compound  space group  case  functional  remark  result
NaLiNb₂O₆  #146  -3.6% biaxial strain in the (0001) plane, other dimensions held  DFT-PBEsol  -  directional harmonic mean hole mass ⟨1/mh*⟩⁻¹ 2.371 m_0; strain energy 27.56 meV atom⁻¹; average in-plane normal stress (+ tensile, − compressive) -11.40 GPa
Hf3Si3N8  Imm2  at 8 GPa  DFT (LDA)  doubtful  directional harmonic mean hole mass ⟨1/mh*⟩⁻¹ 2.654 m_0
sodium bismuth sulfide  #166  +1.6% biaxial strain in the (0001) plane, other dimensions held  DFT-PBE  -  directional harmonic mean hole mass ⟨1/mh*⟩⁻¹ 0.852 m_0; strain energy 3.836 meV atom⁻¹; average in-plane normal stress (+ tensile, − compressive) 1.663 GPa
cubic barium titanate  -  -2.4% uniaxial strain along [110]  DFT-PBEsol  doubtful  directional harmonic mean hole mass ⟨1/mh*⟩⁻¹ 0.576 m_0
ScInGa₂O₆  #146  at 6 GPa  DFT-PBE  doubtful  directional harmonic mean hole mass ⟨1/mh*⟩⁻¹ 2.826 m_0
SnGeSi₂O₈  #44  at 10 GPa  DFT-PBEsol  -  directional harmonic mean hole mass ⟨1/mh*⟩⁻¹ 1.270 m_0
SrSnZr₂O₆  #25  -  DFT-PBE  -  directional harmonic mean hole mass ⟨1/mh*⟩⁻¹ 1.671 m_0
Sn₃GeO₈  #3  -1% uniaxial strain along [010]  rSCAN  doubtful  directional harmonic mean hole mass ⟨1/mh*⟩⁻¹ 2.213 m_0
LaLuAl₂O₆  #121  -  PBE+D3(BJ)  -  directional harmonic mean hole mass ⟨1/mh*⟩⁻¹ 1.108 m_0
nickel fluoride  #136  on the lattice of MnF2  DFT-PBE  doubtful  directional harmonic mean hole mass ⟨1/mh*⟩⁻¹ 9.096 m_0
InAlP₂  #156  on the lattice of InGaP2  DFT-r2SCAN  -  directional harmonic mean hole mass ⟨1/mh*⟩⁻¹ 0.311 m_0
MgZnO2  Cm  -1.2% uniaxial strain along [010]  DFT-PBE  doubtful  directional harmonic mean hole mass ⟨1/mh*⟩⁻¹ 0.833 m_0
InAlO₃  #8  -  DFT-PBE  doubtful  directional harmonic mean hole mass ⟨1/mh*⟩⁻¹ 3.255 m_0
Sc₂SiGeO₇  #8  -  DFT-PBEsol  doubtful  directional harmonic mean hole mass ⟨1/mh*⟩⁻¹ 2.857 m_0
InSc₄N₅  #87  -  r²SCAN+D3(BJ)-ATM  -  directional harmonic mean hole mass ⟨1/mh*⟩⁻¹ 0.460 m_0; G_Hill 149.5 GPa; E_VRH 362.7 GPa; stiffness matrix element C11 393.0 GPa; stiffness matrix element C12 114.1 GPa
orthorhombic magnesium silicon nitride  -  +1% biaxial strain in the (010) plane  DFT (LDA)  -  directional harmonic mean hole mass ⟨1/mh*⟩⁻¹ 1.341 m_0; strain energy 1.991 meV atom⁻¹; average in-plane normal stress (+ tensile, − compressive) 3.018 GPa